Simulation summary

When a neutral native copper interstitial in trigonal Ag8Cu in P-3m1, No. 164 (36-site supercell, μ_Ag at the Ag-rich limit) is calculated with r2SCAN+SOC (remark: doubtful: it includes the strain energy of another functional's geometry), the formation energy is 1.0 eV.
We ran HSE06@PBE on the (100) surface of Li2SnO3 in Cmc21 (15.1 Å film) and found that its calculated smallest direct gap is 3.846 eV.
We ran hybrid DFT (HSE06) on an antimony substitutional on tellurium (next to 3 Cd and 1 Hg) in monoclinic MgCd2Hg4Te7 in Cm, No. 8 (on 1 of 21 sublattice sites) and found that its calculated widest gap near the Fermi level is 0.636 eV and its calculated gap between filled and empty levels is 0.000 eV.
When a zinc substitutional on aluminum (8-fold site) in tetragonal Y2Pt4AgAl3 in P-4m2, No. 115 (x_Zn = 16.7%) is calculated with DFT-PBEsol, the density of states within about 0.4 eV of the Fermi level is 0.425 states/eV per atom.
We ran MACE-MPA-0 (machine-learned potential) on a neutral Sc vacancy (next to 3 Ga and 4 Pd) in Sc4PdGa3 in Pmm2 (32-atom cell, from the pure elements) and found that its formation energy is 2.8 eV.
When the neutral arsenic vacancy (next to 3 Ga and 1 In) in triclinic In3Ga4As2Sb5 in P1, No. 1 (28 atoms per supercell, pure elements as reference) is calculated with r2SCAN+D4+SOC (remark: doubtful: it includes the strain energy of another functional's geometry), the formation energy is 2.8 eV.
We ran hybrid DFT (HSE06) on tetragonal YAgSe2(100) surface in P-42_1m, No. 113 (film thickness 6.6 Å) and found that its electron affinity is 3.7 eV.
When rhombohedral PtPdNi2 in R-3m, No. 166 is calculated with DFT (r2SCAN), the density of states within about 0.4 eV of the Fermi level is 1.052 states/eV per atom, the spin polarisation near the Fermi level is -43.52 % and the largest spin moment on one atom is 0.982 μB.
When neutral antisite tantalum on the tungsten sublattice (6-fold site) in monoclinic TaW2MoAs6 in Cm, No. 8 (30 atoms per supercell, pure elements as reference) is calculated with r2SCAN+rVV10 (remark: doubtful: it includes the strain energy of another functional's geometry), the formation energy is -0.7 eV.
When Mg7InSn2 in I4/mmm is calculated with MS-B86bl (remark: doubtful: it includes the strain energy of another functional's geometry), the formation energy is -0.1 eV per atom.
When orthorhombic YTaN2(010) surface in Pnma, No. 62 (film thickness 6.4 Å) is calculated with PET-MAD-S 1.6 (machine-learned potential), the surface energy is 2.1 J/m².
When tetragonal Co4PtAl5 in P4/mmm, No. 123 is calculated with DFT (r2SCAN), the volume is 12 Å³ per atom.
We ran DFT (LDA) on the (100) surface of Ba2Ag2CoO2Se2 in I4/mmm (6.0 Å film) and found that its magnetic moment is 0.2 μB per atom.
When a (0001) film of NbAu4 (about 12 Å thick ({111} on the underlying cubic axes)) is calculated with DFT-PBEsol, the density of states within about 0.2 eV of the Fermi level is 0.496 states/eV per atom.
When an indium substitutional on tantalum in cubic double perovskite strontium aluminum tantalate (on 1 of 4 sublattice sites) is calculated with DFT (r2SCAN), the largest spin moment on one atom is 0.144 μB.
We ran DFT (r2SCAN) on orthorhombic molybdic oxide in Pnna, No. 52 and found that its lattice constant a is 5.623 Å, its lattice constant b is 7.157 Å and its lattice constant c is 5.456 Å.